DFT results

Calculations on Nᵢ in corundum (alumina) (charge 0, spin 1/2, about C1 symmetry, nucleus: Al with 6 O at 1.72 to 1.98 Å, 2.51 Å from the atom with the most spin) with PBEsol on HSE06 geometries (remark: the isotropic part lacks core polarization) yield an a_iso(²⁷Al) of 13.8 MHz and a ²⁷Al dipolar hyperfine coupling b (A∥ = a_iso + 2b) of 2.92 MHz.
With PBEsol on HSE06 geometries, we obtain for the Hᵢ-Nᵢ complex in aluminum nitride (charge -1, spin 1/2, about Cs symmetry, nucleus: Al with 4 N at 1.78 to 1.89 Å, 3.33 Å from the atom with the most spin) (remark: this charge is never the stable one; the isotropic part lacks core polarization) an a_iso(²⁷Al) of -2.89 MHz and a ²⁷Al dipolar hyperfine coupling b (A∥ = a_iso + 2b) of 2.10 MHz.